Calculated properties

At the PBEsol level, a thin (100)-oriented layer of ordered Zr₀.₅Ti₀.₅O₂ (roughly 8 Å in thickness, outermost O sites occupied by S) shows an ionization potential (IP) of 7.31 eV.

According to rev-vdW-DF2, Fe₂AsCl [P4mm] has an a-axis length of 3.439 Å, a lattice parameter c of 6.002 Å, a D_calc of 5.194 g/cm³, an average nearest-neighbor distance of 2.423 Å and an average layer-to-layer distance of 6.002 Å.